formula  symmetry  theory  remark  calculated electronic band gap [eV]
weberite-type Dy3O7Ta  C2221, No. 20  HSE06  4f levels left out  5.11